Simulation summary

Ca2MgPN (space group Pmm2) by r2SCAN -> ρ 2.66 g/cm3, crystal binding energy relative to isolated atoms 3.92 eV per atom
Li₂MnP₂ (space group P3̄m1) by r2SCAN -> ρ 2.89 g/cm3, energy above the convex hull of competing phases 161 meV/atom, crystal binding energy relative to isolated atoms 3.17 eV per atom, electronic density of states at the Fermi level N(EF) 0.18 per eV per atom
Cs2LiYBr6 (space group Fm-3m) by r²SCAN+rVV10 -> ρ 4.24 g/cm3, energy above the convex hull of competing phases -16 meV/atom, crystal binding energy relative to isolated atoms 3.74 eV per atom [lab value: Cs2LiYBr6 (elpasolite, Fm-3m): density 4.15 g/cm³ (single crystal, Ce-doped)]
CsNiI3 (space group P63/mmc) by r²SCAN+rVV10 -> ρ 5.20 g/cm3, energy above the convex hull of competing phases 3 meV/atom, crystal binding energy relative to isolated atoms 2.93 eV per atom
LaAgO3 (space group Pnma) by r2SCAN -> ρ 6.87 g/cm3, energy above the convex hull of competing phases 58 meV/atom, crystal binding energy relative to isolated atoms 5.00 eV per atom
BaCu6As2 (space group P4/mmm) by r2SCAN -> ρ 7.29 g/cm3, energy above the convex hull of competing phases 14 meV/atom, crystal binding energy relative to isolated atoms 3.79 eV per atom, electronic density of states at the Fermi level N(EF) 0.33 per eV per atom
Li₂BaAg₂Bi₂ (space group R3̄m) by r²SCAN+rVV10 -> ρ 7.35 g/cm3, energy above the convex hull of competing phases 29 meV/atom, crystal binding energy relative to isolated atoms 2.98 eV per atom, electronic density of states at the Fermi level N(EF) 0.10 per eV per atom
Na₃AsS₄ (sodium tetrathioarsenate) (space group P6₃mc) by r2SCAN -> ρ 2.07 g/cm3, crystal binding energy relative to isolated atoms 3.09 eV per atom
Pt₇Ag (space group Fm3̄m) by r2SCAN -> ρ 19.83 g/cm3, energy above the convex hull of competing phases 6 meV/atom, crystal binding energy relative to isolated atoms 5.34 eV per atom, electronic density of states at the Fermi level N(EF) 1.24 per eV per atom
Li₅OBr₃ (space group P4/mmm) by r2SCAN -> ρ 3.18 g/cm3, crystal binding energy relative to isolated atoms 3.37 eV per atom
Al2(HPO3)3 (space group P63/m) by r2SCAN -> ρ 2.56 g/cm3, energy above the convex hull of competing phases -17 meV/atom, crystal binding energy relative to isolated atoms 5.17 eV per atom
Ga₂S₃ (digallium trisulfide) (space group Cm), spin polarisation off by r²SCAN+rVV10 -> ρ 4.08 g/cm3, crystal binding energy relative to isolated atoms 3.78 eV per atom [lab value: Ga2S3 (Cc): cohesive energy 3.92 eV per atom (heats of formation); Ga2S3 (monoclinic, Cc): density 3.7 g/cm³ (298 K)]
NaBaPtH₅ (space group Imm2) by PBEsol -> ρ 5.22 g/cm3
CsPbH (space group P4/nmm) by r2SCAN -> ρ 4.46 g/cm3, energy above the convex hull of competing phases 218 meV/atom, crystal binding energy relative to isolated atoms 2.00 eV per atom, electronic density of states at the Fermi level N(EF) 0.34 per eV per atom
KBiHf₂O₆ (space group R3) by r2SCAN -> ρ 8.27 g/cm3, energy above the convex hull of competing phases -2 meV/atom, crystal binding energy relative to isolated atoms 6.17 eV per atom
Sc₂HfN (space group P6₃/mmc) by r2SCAN -> ρ 6.72 g/cm3, energy above the convex hull of competing phases 98 meV/atom, crystal binding energy relative to isolated atoms 5.81 eV per atom, electronic density of states at the Fermi level N(EF) 0.86 per eV per atom